According to PBE, the titanium niobium nitride TiNb2N3 (C2/m) has a near-Fermi-level density of states (DOS, window half-width ≈ 0.4 eV) of 0.435 states/eV per atom.
According to r2SCAN, the palladium nickel silicide PdNi7Si8 (Cm) (-3% biaxial strain parallel to (001)) has a near-Fermi-level density of states (DOS, window half-width ≈ 0.4 eV) of 0.296 states/eV per atom, an E_strain of 22.07 meV/atom and a mean biaxial stress (tension positive) of -9.600 GPa.